First-principles data

With r2SCAN on HSE06 geometries, we obtain for a nearest-neighbor Ge(La)–V(O) pair in A-lanthanum sesquioxide (charge 0, spin 1/2, on the O site with 4 La at a mean 2.39 Å, about Cs symmetry, nucleus: La with 6 O at 2.36 to 2.56 Å, 3.97 Å from the atom with the most spin, mean of 2 alike) (remark: this charge is never the stable one; the isotropic part lacks core polarization) an A_iso(¹³⁹La) of 32.4 MHz and a b(¹³⁹La) (A∥ = a_iso + 2b) of 5.22 MHz.